Calculated properties

Within HSE06, the (10-10) facet of La2Zn3Al6 intermetallic (P-62m, no. 189) (t_film = 13.4 Å) is found to have a DOS within ~0.2 eV of EF of 0.410 states/eV per atom.
Within HISS, the (110) surface of Ti4AuIn3 (P4/mmm) (4.2 Å film) is found to have a DOS within ~0.2 eV of EF of 0.564 states/eV per atom.
The (101) surface of Sc2NiAl4Ge2 (I4/mmm) (7.8 Å film) was studied in vdW-DF3-opt1 (remark: doubtful), where its DOS within ~0.2 eV of EF equals 0.467 states/eV per atom.
Within r²SCAN, the (110) surface of La5AgIn4 (P4/mmm) (7.8 Å film) is found to have a DOS within ~0.2 eV of EF of 1.182 states/eV per atom.